DFT-PBEsol gives a neutral C vacancy (next to 6 Mo) in VMo3Ga2C2 in P3m1 (32-atom cell, from the pure elements) a defect formation energy of 0.1 eV. SevenNet-l3i5 (machine-learned potential) predicts that a neutral N vacancy (site 8 of 8) in ZnN6 in C2, no. 5 (Zn-rich limit, 42-atom supercell) has a defect formation energy of -0.9 eV. DFT-PBEsol predicts that a neutral Ba vacancy (next to 12 Ag and 6 Au) in Ba2Au5Ag5 in Pmmm, no. 47 (relative to the pure elements, supercell of 24 atoms) has a defect formation energy of 3.1 eV. PBEsol+D3(BJ) predicts that a neutral Se vacancy in Ba2Cu2SSe2 in C2/m, no. 12 (relative to the pure elements, supercell of 28 atoms) (remark: doubtful: it includes the strain energy of another functional's geometry) has a defect formation energy of 4.1 eV. DFT-r2SCAN gives a neutral Ni vacancy in K2NiF4-type Rb2NiF4 (relative to the pure elements, supercell of 28 atoms) a defect formation energy of 4.4 eV. rev-vdW-DF2 predicts that a neutral Pt vacancy (next to 2 Pd, 8 Pt and 2 Ru) in RuPt6Pd in P4/mmm (32-atom cell, from the pure elements) (remark: doubtful: it includes the strain energy of another functional's geometry) has a defect formation energy of 1.3 eV. r2SCAN+rVV10 predicts that a neutral Se vacancy (site 5 of 8) in WMo2VSe8 in P3m1, no. 156 (relative to the pure elements, supercell of 36 atoms) has a defect formation energy of 3.2 eV. DFT-HSE06 gives a neutral Se vacancy (next to 3 Cu and 1 Si) in Cu2SiSe3 in Imm2, no. 44 (relative to the pure elements, supercell of 30 atoms) (remark: doubtful: it includes the strain energy of another functional's geometry) a defect formation energy of 2.2 eV. vdW-DF2 gives a neutral H vacancy in a sheet of YHBrI (36-atom cell, from the pure elements) (remark: doubtful: it includes the strain energy of another functional's geometry) a defect formation energy of 1.1 eV. DFT-HSE06 gives a neutral In antisite on the Ga site (site 2 of 3) in Sc2In3Ga3N8 in Cm, no. 8 (relative to the pure elements, supercell of 32 atoms) a defect formation energy of 1.1 eV. DFT-HSE06 predicts that a neutral Ge vacancy (site 2 of 2) in Ge4HfSnO8 in P2/m, no. 10 (relative to the pure elements, supercell of 42 atoms) has a defect formation energy of 1.4 eV. OFR2 predicts that a neutral Al vacancy (site 2 of 4) in In3GaAl4N8 in P3m1, no. 156 (relative to the pure elements, supercell of 48 atoms) (remark: doubtful: it includes the strain energy of another functional's geometry) has a defect formation energy of 8.2 eV. r2SCAN+SOC gives a neutral Ti-on-Zr antisite in Zr2Ti3N5 in Immm (50-atom cell, from the pure elements) (remark: doubtful: it includes the strain energy of another functional's geometry) a defect formation energy of -0.1 eV. r2SCAN+D4 predicts that a neutral Ga-on-Al antisite in Ca2GaAl in Cmcm (32-atom cell, from the pure elements) has a defect formation energy of -0.2 eV. DFT-PBEsol gives a neutral Ru vacancy (next to 3 Pt and 9 Ru) in Ru5Pt in P-62m (36-atom cell, Ru-rich) a defect formation energy of 2.6 eV. DFT-r2SCAN predicts that a neutral Se vacancy (site 1 of 3) in Sc6PtSe5 in C2/m, no. 12 (relative to the pure elements, supercell of 36 atoms) has a defect formation energy of 4.6 eV. SevenNet-0 (machine-learned potential) gives a neutral Y vacancy (site 1 of 2) in Y2Sc3AlN6 in C2, no. 5 (relative to the pure elements, supercell of 48 atoms) a defect formation energy of 5.9 eV. BEEF-vdW gives a neutral Mn antisite on the Cu site (site 1 of 2) in MnAuCu6 in P-6m2, no. 187 (relative to the pure elements, supercell of 24 atoms) (remark: not the ground state; doubtful: it includes the strain energy of another functional's geometry) a defect formation energy of 0.4 eV. DFT-r2SCAN gives a neutral Co vacancy in CoCrP2 in Pmc21 (32-atom cell, from the pure elements) (remark: doubtful) a defect formation energy of 1.6 eV. AM05 predicts that a neutral Bi self-interstitial in MgInBi in F-43m, no. 216 (relative to the pure elements, supercell of 24 atoms) (remark: doubtful: it includes the strain energy of another functional's geometry) has a defect formation energy of 1.2 eV. DFT-PBEsol predicts that a neutral S self-interstitial in Cd4SSe3 in Pm, no. 6 (relative to the pure elements, supercell of 32 atoms) has a defect formation energy of 1.3 eV. DFT-PBEsol gives a neutral Pd antisite on the Zr site in Zr6PtPd in Pm-3, no. 200 (relative to the pure elements, supercell of 32 atoms) a defect formation energy of -0.8 eV. r2SCAN+D3(BJ) predicts that a neutral Ta antisite on the Te site (next to 3 Ta) in HfTaS2Te2 in P3m1, no. 156 (relative to the pure elements, supercell of 24 atoms) has a defect formation energy of 3.2 eV. DFT-HSE06 predicts that a neutral Ga antisite on the Sb site in In2GaAsSb2 in I-4m2, no. 119 (relative to the pure elements, supercell of 30 atoms) (remark: doubtful: it includes the strain energy of another functional's geometry) has a defect formation energy of 1.6 eV. rVV10 gives a neutral Ti antisite on the Mo site (site 2 of 2) in TiMo2NbSe8 in Pmm2, no. 25 (relative to the pure elements, supercell of 24 atoms) a defect formation energy of -0.8 eV. DFT-r2SCAN gives a neutral Co vacancy (16-fold site) in ZrCo5 in F-43m, no. 216 (Co-rich limit, 24-atom supercell) a defect formation energy of 1.8 eV. DFT-r2SCAN gives a neutral Se vacancy (next to 1 Pt and 2 Sn) in a sheet of SnPtS2Se2 (36-atom cell, from the pure elements) a defect formation energy of 1.4 eV. DFT-PBEsol predicts that neutral N at an interstitial site in PtAg7 in Fm-3m, no. 225 (Pt-rich limit, 32-atom supercell) (remark: doubtful) has a defect formation energy of 3.0 eV. DFT-PBEsol predicts that a neutral Nb vacancy in Nb2CSb in R-3m (28-atom cell, from the pure elements) has a defect formation energy of 2.6 eV. MACE-MPA-0 (machine-learned potential) predicts that a neutral O vacancy (site 1 of 6) in Hf2SnGeO8 in Pmmm, no. 47 (relative to the pure elements, supercell of 24 atoms) has a defect formation energy of 4.1 eV. DFT-PBEsol gives a neutral Sc vacancy in ScCoZn in P31m (27-atom cell, from the pure elements) a defect formation energy of 2.2 eV. HSE06+D3(BJ) gives a neutral Se-on-Pt antisite (site 2 of 2) in Zr2Pt3Se10 in P-3m1 (45-atom cell, from the pure elements) (remark: doubtful: it includes the strain energy of another functional's geometry) a defect formation energy of 2.1 eV.